Computed values

Crystal	Space group	Case	Method	E_vac − EF [eV]
rhombohedral Mo3Se4	R-3	(2-1-13) face	RPBE	5.14
tetragonal Al3Mn	I4/mmm	(112) face	r2SCAN	4.25
tetragonal W3Nb5	P4/mmm	(103) face	r2SCAN	4.40
LaAl4	I4/mmm	(112) surface	r2SCAN+rVV10	4.01
triclinic Ni5P4O16	P-1	(010) face	r2SCAN	7.49
orthorhombic Ni3Co2Th	Cmmm	(100) face	r2SCAN	3.77
Fe8Ni	C2/m	(11-1) surface	r2SCAN	4.01
orthorhombic IrNiSi	Pnma	(100) face, no spin	r2SCAN	4.86
Y5Se3	Pnma	(010) surface	r2SCAN	2.84
tetragonal Co4TiGe3	P4/mmm	(112) face	r2SCAN	4.59
tetragonal Ga2Sc5Sb	I4/mcm	(102) face	r2SCAN+rVV10	3.73
tetragonal V5Ge3	I4/mcm	(112) face	r2SCAN	3.99
trigonal Hf6CN2	P-31m	(201) face	r2SCAN	4.04
Rh6CuIn5	Cmmm	(010) surface	r2SCAN	4.61
orthorhombic Sn2CuBa	Cmcm	(150) face	r2SCAN	3.52
RhAu4	I4/m	(231) surface	r2SCAN+rVV10	5.25
monoclinic ZrCu2Te3	C2/m	(20-1) face	PBEsol	4.44
CaAs2P	P-1	(1-10) surface	r2SCAN	4.91
orthorhombic Al3Ag7	Pmmn	(501) face	r2SCAN	4.44
hexagonal Sn3CuNb5	P6_3/mcm	(11-22) face	r2SCAN+rVV10	4.34
tetragonal Hf3P	P4_2/n	(120) face	r2SCAN	3.61
orthorhombic InNi2Tb2	Cmmm	(111) face, no spin	r2SCAN	3.57
orthorhombic Sn5Sr2Li3	Ibam	(101) face	r2SCAN	3.67
ZrFeP	Pnma	(013) surface	r2SCAN+rVV10	3.79
trigonal GaCo2Ge2	P-3m1	(0001) face, no spin	r2SCAN	4.84
rhombohedral Cu3RhMg2	R-3m	(11-23) face	r2SCAN	4.11
cubic Hf3PSe3	I4_132	(100) face	r2SCAN+rVV10	4.07
Nb5SiB2	I4/mcm	(102) surface	r2SCAN	4.01
tetragonal Sn2Hf3	P4/mbm	(100) face	r2SCAN	3.90
tetragonal FeSm2BaS5	I4/mcm	(112) face	r2SCAN	4.61
tetragonal TcTa3	P4/mmm	(102) face	r2SCAN	4.70
CdI2-type germanium ditelluride	-	(10-11) face	r2SCAN+rVV10	5.48